Computed values

Q: What does LDA give for the (010) surface of SrSn2Te3 (Immm) (9.6 Å film)?
A: The ionisation energy is 4.4 eV.

Task: estimate the PBEsol result for the (0001) surface of VPt3 (P63/mmc) (6.7 Å film).
Answer: magnetization M 0.0 Bohr magnetons per atom

Q: What does HSE06 give for a neutral H vacancy defect in carbon nitride imide (HC2N3) (48-atom cell, from the pure elements)?
A: The formation enthalpy is 2.4 eV.

Q: What does PBEsol give for a Cd-on-Zn substitution in Y2Pd4ZnSi3 (P-4m2) (1 in 4)?
A: The average DOS within approximately ±0.4 eV of the Fermi level is 0.554 states/eV per atom.

Q: What does PBEsol give for a Se-on-S substitution (5-fold site) in RbUCuS3 (Cmcm) (1 in 18)?
A: The substitution energy E_sub is 0.4 eV.

Q: What does r2SCAN+rVV10 give for NiAu2Zn (P4/mmm) (remark: doubtful)?
A: The average DOS within approximately ±0.4 eV of the Fermi level is 0.416 states/eV per atom.

Q: What does OFR2 give for a neutral Al vacancy defect (site 1 of 4) in Mg3LaAl8 (P3) (36-atom cell, from the pure elements) (remark: doubtful: it includes the strain energy of another functional's geometry)?
A: The formation enthalpy is 0.6 eV.

Q: What does HSE06 give for V2WSi6 (C222)?
A: The average DOS within approximately ±0.4 eV of the Fermi level is 0.276 states/eV per atom.